According to PBEsol, In4SbP3 (space group Pm-3m) (on the lattice of In4SbAs3) has a near-Fermi-level density of states (DOS, window half-width ≈ 0.2 eV) of 0.613 states/eV per atom. According to LAK, β-Sn (space group I41/amd) (+1.6% biaxial strain in the (100) plane) has a near-Fermi-level density of states (DOS, window half-width ≈ 0.2 eV) of 0.488 states/eV per atom, an average vF of 12.26 10⁵ m/s, an E(ε) − E(0) of 3.653 meV per atom and an average in-plane normal stress (+ tensile, − compressive) of 1.067 GPa. At the optPBE-vdW level, CuAsS (space group #164) shows a near-Fermi-level density of states (DOS, window half-width ≈ 0.2 eV) of 0.292 states/eV per atom. According to r²SCAN+rVV10, Co3Cd2B2 (space group #65) has a near-Fermi-level density of states (DOS, window half-width ≈ 0.2 eV) of 0.286 states/eV per atom, a spin polarization near the Fermi level of -18.24 % and a max. atomic spin moment ms of 1.882 μB. According to PBEsol, Ti3ZrC4 (space group P-6m2) has a near-Fermi-level density of states (DOS, window half-width ≈ 0.2 eV) of 0.133 states/eV per atom. At the r²SCAN level, Lu3HfPd4 (space group #8) (uniaxial [001] strain of +0.8%) shows a near-Fermi-level density of states (DOS, window half-width ≈ 0.2 eV) of 0.545 states/eV per atom, an E(ε) − E(0) of 0.398 meV per atom and a uniaxial stress σ (positive in tension) of 0.688 GPa. According to r²SCAN, ZrNi4Zn (space group #216) has a near-Fermi-level density of states (DOS, window half-width ≈ 0.2 eV) of 0.594 states/eV per atom, a Drude plasma energy ħω_p averaged over directions of 2.909 eV and a direction-averaged ρλ of 16.79 10⁻¹⁶ Ω m². According to PBEsol, Sc2HfNbO (space group #123) has a near-Fermi-level density of states (DOS, window half-width ≈ 0.2 eV) of 0.761 states/eV per atom, a Voigt–Reuss–Hill shear modulus of 71.20 GPa, a modulus of elasticity (Hill average) of 181.1 GPa, an elastic constant C11 of 199.6 GPa, an elastic constant C12 of 98.51 GPa and an elastic constant C13 of 97.47 GPa.